{"formula": "SeO3", "sg": "Pnna", "xc": "PET-OMAD-S+D3(BJ) (machine-learned potential)", "average κ_L at 300 K [W m⁻¹ K⁻¹]": 20.37, "mean κ_lat of the monoisotopic crystal at T = 300 K [W m⁻¹ K⁻¹]": 20.90}